Simulation summary

Within DFT (r2SCAN), GaAlSb2 [C2/m] ((001) biaxial strain, ε = -2%) is found to have a lattice constant a of 6.447 Å, a unit-cell parameter b of 4.909 Å, a length of lattice vector c of 6.604 Å, a density of 6.202 g/cm^3, a ⟨dNN⟩ of 2.792 Å and a minimum distance from Sb to its nearest neighbors of 2.772 Å. Cu2CdSiSe4 [I-4] was studied in DFT (PBEsol), where its hole effective mass (harmonic mean over directions) equals 0.161 m0.